transition-state theory on HSE06-D3(BJ)//r2SCAN+rVV10 with a CCSD(T) cluster correction run on α-cristobalite SiO₂(101) with a single-silanol density of 4.9 nm⁻², reaction O-Si(SiCl3)Cl2* + H2 → O-SiH(SiCl3)Cl* + HCl (co-reactant's ligand exchange; following O-H* + Si2Cl6 → O-Si(SiCl3)Cl2* + HCl; the grafted Si is bonded to one O of the surface; SiCl3 = trichlorosilyl), A_cell = 1.63 nm² (remark: r2SCAN+rVV10 missed its lab check on barriers) finished: log10 of the rate of crossing the barrier in s⁻¹ (from the gas at 1 Torr, per free site, 100 °C) = -26.1, log10 of the rate of crossing the barrier in s⁻¹ (from the gas at 1 Torr, per free site, 200 °C) = -19.8, log10 of the rate of crossing the barrier in s⁻¹ (from the gas at 1 Torr, per free site, 300 °C) = -15.6, log10 of the rate of crossing the barrier in s⁻¹ (from the gas at 1 Torr, per free site, 400 °C) = -12.7